DFT results

According to SevenNet-l3i5 (machine-learned potential), TiV2CN2 in Cm has a volume of 9.3 Å³ per atom. At the PBEsol level, Mg3BN3 in P63/m shows a hole mass (harmonic mean over directions) of 1.969 m_e, a shear modulus (Hill average) of 90.58 GPa, a Young's modulus (Hill average) of 222.6 GPa, an energy relative to the P4/mmm structure of -55.12 meV/atom and a Poisson's ratio (Hill average) of 0.229. At the vdW-DF3-opt1 level, RbZnCdBO3Cl2 in No. 146 shows a theoretical band gap of 3.07 eV. According to r²SCAN, BaMgAu2Ga2 in No. 164 (remark: doubtful) has a Drude plasma energy (along c) of 0.962 eV and a resistivity times mean free path, ρλ (along c) of 294.0 10⁻¹⁶ Ω m². At the r²SCAN level, chalcopyrite MgSiP2 in I-42d (+2% uniaxial strain along [110]) shows a static permittivity of 10.3. According to r2SCAN+D3(BJ), ZrTiMo2S8 in No. 8 has a density of states within about 0.4 eV of the Fermi level of 0.543 states/eV per atom, a highest zone-centre vibration of the computed cell of 395.5 cm⁻¹ and an energy of mixing from TiMoS4 and ZrMoS4 in the Pm structure of 6.241 meV/atom. At the PBEsol level, Ca3MgO4 in No. 65 shows a volume of 12.6 Å³ per atom. According to PET-OMat-S (machine-learned potential), NbW2 in No. 67 has an energy of formation of -0.02 eV per atom. According to PBEsol, Y6Pd2LiAg3 in No. 107 (remark: without LO-TO splitting) has a top optical phonon of 328 cm⁻¹. At the PET-MAD-S 1.6 (machine-learned potential) level, Nb3Ta in Fm-3m shows a volume of 18.2 Å³ per atom. In the lab, ZrS2 (P-3m1) shows a band gap of 1.68 eV (n-type). At the revM06 level, ZrS2 in No. 61 shows a theoretical band gap of 3.43 eV. At the PBEsol level, CaTaIr in P4/nmm shows a density of states within about 0.2 eV of the Fermi level of 0.672 states/eV per atom, a shear modulus (Hill average) of 37.86 GPa, a Young's modulus (Hill average) of 99.48 GPa, an elastic constant C11 of 182.5 GPa, an elastic constant C12 of 78.91 GPa and an elastic constant C13 of 58.46 GPa.